Calculated properties

At the DFT-HSE06 level, the (101̄1) face of rhombohedral intermetallic Zr₆Mn₇ in #166 (film 8.4 angstroms in thickness) shows a spin polarisation near the Fermi level of -23.09 % and a largest spin moment on one atom of 3.752 μB.
At the r2SCAN+rVV10 level, Mn2FePtNiPd7 in Cm shows a calculated band gap of 0.0 eV.
At the HSEsol level, tetragonal gold tin phosphide (AuSn₅P₄) in #139 shows a calculated band gap of 0.0 eV.
According to DFT-r2SCAN, the point defect Si_{Mg} in geikielite (MgTiO₃) in #148 (1 of 8 replaced) has a substitution energy of 3.4 eV.
According to DFT-PBEsol, the (010) face of orthorhombic intermetallic TiIr in #63 (film 12.2 angstroms in thickness) has a work function of 4.5 eV.
According to MACE-MPA-0 (machine-learned potential), the (100) face of monoclinic tantalum iridium oxide (TaIrO₄) in #12 (film 11.9 angstroms in thickness) has a surface energy of 1.2 J/m².
At the r2SCAN+rVV10 level, Na substituting for Mo in scheelite-type CaMoO4 in I41/a (1 in 4) shows a net spin moment of the cell of 5 μB and a largest spin moment on one atom of 1.129 μB.
At the DFT-PBEsol level, the (101̄0) face of trigonal intermetallic Fe₂Co in #164 (film 6.9 angstroms in thickness) shows a magnetic moment of 2.4 μB per atom.
At the DFT-r2SCAN level, tetragonal intermetallic CaCu₂Al₂ in #139 shows a density of states within about 0.4 eV of the Fermi level of 0.442 states/eV per atom.
At the DFT-HSE06 level, monoclinic potassium sodium bismuth antimonide (K₆Na₆BiSb₃) in #8 shows a calculated band gap of 0.8 eV.
At the AM05 level, the point defect Au_{Ta} in double perovskite Sr₂AlTaO₆ (1 of 4 replaced) (remark: doubtful: it includes the strain energy of another functional's geometry) shows a substitution energy of 11.6 eV.
According to DFT-PBEsol, monoclinic magnesium cadmium mercury telluride (MgCdHgTe₃) in #8 has an electron effective mass of 0.07 electron masses.